Simulation summary

- Cu2Ta4O11 (#15): r²SCAN shear modulus 44 GPa, Young's modulus 124 GPa
- CsGaSnS4 (P2/c): r2SCAN+rVV10 shear modulus 14 GPa, Young's modulus 36 GPa
- LiMgTa2O4F (P-6c2): r²SCAN shear modulus 98 GPa, Young's modulus 242 GPa
- Ti4GeN3 (#194): r2SCAN+rVV10 shear modulus 144 GPa, Young's modulus 358 GPa
- InAsS4 (I-4): r2SCAN+rVV10 shear modulus 12 GPa, Young's modulus 31 GPa
- NaCu2Ga8 (#139): r²SCAN shear modulus 31 GPa, Young's modulus 82 GPa
- CaSm2Ni2 (#166): r²SCAN shear modulus 12 GPa, Young's modulus 33 GPa
- Sc3GeO (#221): r²SCAN shear modulus 40 GPa, Young's modulus 108 GPa
- hexagonal GeSb4Te7 (P-3m1): r2SCAN+rVV10 shear modulus 23 GPa, Young's modulus 56 GPa
- Ta2WSi6 (I4/mmm): r2SCAN+rVV10 shear modulus 180 GPa, Young's modulus 419 GPa
- Na6Cu3Ti2SnO12 (#12): r2SCAN+U shear modulus 65 GPa, Young's modulus 163 GPa
- ZrNb5In2 (#115): r2SCAN+rVV10 shear modulus 22 GPa, Young's modulus 63 GPa
- CaAgI3 (#15): r²SCAN shear modulus 5 GPa, Young's modulus 13 GPa
- Fe2Al (#139): r²SCAN shear modulus 72 GPa, Young's modulus 187 GPa
- Y2Cu2O5 (Pna21): r2SCAN+U shear modulus 54 GPa, Young's modulus 143 GPa
- Sn2SbSe (#166): r2SCAN+rVV10 shear modulus 15 GPa, Young's modulus 42 GPa
- Y3Cu8MgO16 (#1): r2SCAN+U shear modulus 68 GPa, Young's modulus 178 GPa
- germanium diiodide (GeI2) (#194): r2SCAN+D4 shear modulus 6 GPa, Young's modulus 16 GPa
- ErNi6Si4 (#187): r²SCAN shear modulus 80 GPa, Young's modulus 210 GPa
- Y2InN3 (Immm): r²SCAN shear modulus 101 GPa, Young's modulus 254 GPa
- hexagonal Mn5Si3: r²SCAN shear modulus 89 GPa, Young's modulus 222 GPa
- Nb3C2H (#71): r²SCAN shear modulus 159 GPa, Young's modulus 395 GPa
- OsSi2S2 (P21/c): r²SCAN shear modulus 106 GPa, Young's modulus 258 GPa
- Ca3CdO4 (#139): r²SCAN shear modulus 75 GPa, Young's modulus 186 GPa